trigonal TaSiC2 (P3m1, #156) was studied in GGA-PBEsol, where its volume equals 12.2 Å³ per atom.

Within GGA-PBEsol, trigonal Sc2AlN3 (P-3m1, #164) (-0.8% uniaxial deformation along [0001]) is found to have a volume of 10.2 Å³ per atom.

Within GGA-PBEsol, tetragonal AsNbO4 (P-4m2, #115) is found to have an energy of formation of -1.83 eV per atom.

orthorhombic RuTe2 was studied in HSE06@PBE, where its calculated smallest direct gap equals 1.683 eV.

orthorhombic CsCNTe (Pnma, #62) was studied in GGA-PBEsol, where its energy of formation equals -0.20 eV per atom.

cubic AlN (F-43m, #216) was studied in GGA-PBE, where its mean electronic relative permittivity equals 4.619, its long-wavelength refractive index (mean over directions) equals 2.149 and its birefringence (extraordinary less ordinary index) equals 0.000. Measurements on it find an electronic permittivity of 4.2 (zinc blende). Measurements on AlN (wurtzite, P63mc) find a refractive index of 2.1 (at 555 nm, 300 K).

Within PW91, MnNi3 (P4/mmm) is found to have a net moment of 0.77 μB per atom. Measurements on MnNi3 (Cu3Au(L1_2) type, ordered, Pm-3m) find a saturation moment per atom of 1.1 μB (extrapolated to 0 K, highest reported value).

Within PBE0@PBE, monoclinic CsLiH2O2 (Pm, #6) is found to have a calculated smallest direct gap of 5.509 eV.

ZrNbN2 (Pmmn) was studied in LAK, where its density of states within about 0.4 eV of the Fermi level equals 0.334 states/eV per atom.

cubic Au4NBr (P-43m, #215) was studied in GW (G0W0 from LDA), where its calculated band gap equals 1.88 eV.

tetragonal Gd2AuSn4 (P-4m2, #115) (+2.4% uniaxial deformation along [100]) was studied in revPBE, where its net moment equals 2.04 μB per atom.

Within GGA-PBE, monoclinic ScInN2 (C2/m, #12) (+2.4% uniaxial deformation along [001]) is found to have an energy relative to the unstrained cell of 5.139 meV/atom and a uniaxial stress, positive in tension of 5.593 GPa.

rock-salt VO (Fm-3m, #225) (+3% biaxial strain parallel to (110)) was studied in GGA-PBEsol, where its density of states within about 0.4 eV of the Fermi level equals 0.660 states/eV per atom, its largest spin moment on one atom equals 1.819 μB, its energy relative to the unstrained cell equals 4.909 meV/atom and its mean in-plane stress, positive in tension equals 3.171 GPa.

trigonal B2NP (P-3m1, #164) (under 2 GPa) was studied in GFN1-xTB (tight binding), where its density of states within about 0.2 eV of the Fermi level equals 0.140 states/eV per atom.

tetragonal ZrTaC2 (P4/mmm, #123) was studied in GGA-PBEsol, where its density of states within about 0.2 eV of the Fermi level equals 0.283 states/eV per atom, its mean Fermi velocity equals 7.419 10⁵ m/s, its Drude plasma energy (mean over directions) equals 6.347 eV, its Drude plasma energy (in the basal plane) equals 6.240 eV, its Drude plasma energy (along c) equals 6.556 eV and its resistivity times mean free path, ρλ (mean over directions) equals 9.861 10⁻¹⁶ Ω m².

Within revPBE, a sheet of Sn3Se5S (+1% biaxial strain in its plane) (remark: doubtful) is found to have an electron affinity of 5.24 eV.

trigonal Sc2InGaO6 (P-3m1, #164) (-2% biaxial strain parallel to (0001)) was studied in r2SCAN0, where its calculated band gap equals 5.24 eV.

Within MACE-MPA-0 (machine-learned potential), monoclinic GaGeSiO6 (P2, #3) is found to have a lowest optical phonon at the zone centre (negative if imaginary) of -62.76 cm⁻¹.

tetragonal RbZn4As3 (P4/mmm, #123) (under biaxial strain of +1.5% in the (001) plane, other dimensions fixed) was studied in r²SCAN (remark: doubtful: the k-mesh, or the interpolation on it, may be too coarse), where its lowest optical phonon at the zone centre (negative if imaginary) equals -93.01 cm⁻¹.

Cs2Sn2Br3I3 (Pmmm) (-1.5% biaxial strain in the (001) plane) was studied in GGA-PBE, where its longest distance from Cs to its first shell of neighbours equals 4.487 Å and its strain normal to the (001) plane equals 0.460 %.

Cd3ZnSe4 (P3m1) (-0.75% biaxial strain in the (0001) plane) was studied in GGA-PBE, where its volume equals 27.7 Å³ per atom.

Within PET-OMAD-S (machine-learned potential), fcc Pd (+0.5% uniaxial deformation along [111]) is found to have an energy relative to the unstrained cell of 0.212 meV/atom and a uniaxial stress, positive in tension of 0.897 GPa.

monoclinic ZrSi2O6 (C2, #5) (-2% uniaxial deformation along [100]) was studied in RPBE, where its hole mass (harmonic mean over directions) equals 3.972 m_e, its energy relative to the unstrained cell equals 1.224 meV/atom and its uniaxial stress, positive in tension equals -1.176 GPa.

orthorhombic TiSi (Cmmm, #65) (-1% uniaxial deformation along [001]) was studied in revPBE, where its density of states within about 0.2 eV of the Fermi level equals 0.574 states/eV per atom and its mean Fermi velocity equals 4.667 10⁵ m/s.